{"formula": "CaNb2O6", "sg": "C2/m", "xc": "G0W0+BSE", "lowest direct exciton binding energy [eV]": 0.964, "optical gap (lowest bright exciton) [eV]": 4.927, "real part of the complex refractive index at 589 nm with excitonic effects": 2.081, "lab value": "CaNb2O6 (fersmite, Pbcn): refractive index = 2.07 (single crystal, least principal value)"}
{"formula": "Mg2TeO5", "sg": "Cmcm, No. 63", "xc": "HSE06+BSE", "lowest direct exciton binding energy [eV]": 1.016, "real part of the complex refractive index at 589 nm with excitonic effects": 1.839}
{"formula": "Sr2AlO3H", "sg": "I4mm, No. 107", "case": "under 12 GPa pressure", "xc": "HSE06+BSE", "lowest direct exciton binding energy [eV]": 0.613, "optical gap (lowest bright exciton) [eV]": 5.494, "real part of the complex refractive index at 589 nm with excitonic effects": 2.033}
{"formula": "calcium sulfate (CaSO4)", "sg": "Pmn2_1, No. 31", "xc": "HSE06+BSE", "lowest direct exciton binding energy [eV]": 1.430, "optical gap (lowest bright exciton) [eV]": 6.876, "real part of the complex refractive index at 589 nm with excitonic effects": 1.646, "lab value": "CaSO4 (anhydrite, Cmcm): refractive index = 1.575"}
{"formula": "zircon lutetium orthovanadate", "case": "+0.8% equibiaxial strain in (001)", "xc": "HSE06+BSE", "remark": "doubtful", "lowest direct exciton binding energy [eV]": 1.101, "real part of the complex refractive index at 589 nm with excitonic effects": 2.164}
{"formula": "magnesium orthotitanate (Mg2TiO4)", "sg": "C2/m, No. 12", "case": "in the unit cell of Mg2HfO4", "xc": "HSE06+BSE", "lowest direct exciton binding energy [eV]": 1.263, "optical gap (lowest bright exciton) [eV]": 3.236, "real part of the complex refractive index at 589 nm with excitonic effects": 2.179, "lab value": "unstrained Mg2TiO4 (cubic, Fd-3m): refractive index = 1.959 (at 589 nm)"}
{"formula": "orthorhombic lanthanum lutetium oxide", "xc": "HSE06+BSE", "remark": "doubtful", "lowest direct exciton binding energy [eV]": 0.528, "optical gap (lowest bright exciton) [eV]": 5.784, "real part of the complex refractive index at 589 nm with excitonic effects": 2.087}
{"formula": "zircon-type hafnium silicate", "xc": "HSE06+BSE", "lowest direct exciton binding energy [eV]": 0.999, "optical gap (lowest bright exciton) [eV]": 6.184, "real part of the complex refractive index at 589 nm with excitonic effects": 2.025}